Calculated properties

compound  case  method  remark  work function of the adsorbate-covered surface [eV]
Ru(0001) slab with an ordered (2×2) overlayer of O adatoms in threefold hcp positions (¼ monolayer)  reacted Mo(C6H6)2 (split into C6H6Mo (on O and Ru) and C6H6 (with no bond to the surface)), surface coverage 0.99 nm⁻²  r²SCAN on r²SCAN+rVV10 geometries  other products may be lower  3.97
bare Ir(111)  intact adsorbed benzotriazole, coverage 0.98 per nm²  r²SCAN on r²SCAN+rVV10 geometries  -  4.41